| Compound | Symmetry | Functional | Remark | E_form [eV atom⁻¹] |
|---|---|---|---|---|
| tetragonal Ru2 Si2 Y1 | I4/mmm | SevenNet-0 (machine-learned potential) | - | -0.93 |
| Pt2In3 | P-3m1 | DFT-PBE | doubtful: it includes the strain energy of another functional's geometry | -0.42 |
| hexagonal Sr1 Zn5 | P6/mmm | PBEsol+D3(BJ) | - | -0.21 |
| CdGeO3 ilmenite | R-3 | DFT-PBEsol | - | -1.55 |